Computed values

Mn6Mg4RbO15 (Im-3m, no. 229) was studied in r2SCAN+U, where its bulk modulus B equals 127 GPa.

Within r2SCAN, zinc molybdenum oxide (P2_1/c, no. 14) is found to have a bulk modulus B of 54 GPa.

Within r2SCAN+rVV10, LaYIn2Se4 (P2/m) is found to have a bulk modulus B of 40 GPa.

Within r2SCAN, YSc3Zr2N6 (C2/m) is found to have a bulk modulus B of 218 GPa.

Within r2SCAN, ordered Ag3In0.5Ga0.5 (P4/mmm, no. 123) is found to have a bulk modulus B of 94 GPa.

Within r2SCAN, Dy2Te4O11 (C2/c) is found to have a bulk modulus B of 63 GPa.

SnZnRbCs (P2_1/m, no. 11) was studied in r2SCAN, where its bulk modulus B equals 13 GPa.

Within r2SCAN, Ca3Mg2Sn4 (C2/m) is found to have a bulk modulus B of 42 GPa.